compound & case & theory & remark & quadrupole coupling C_Q of ¹⁷O [MHz] \\
\hline
amorphous InGaZnO4 (cooled at 270 K/ps) & O atom (bonded to 3 Ga at 1.83 to 2.08 Å), defect-free, quenched sample 5 & HSE06 on r²SCAN geometries & such values missed their lab check; a learned potential made the glass & 4.04 \\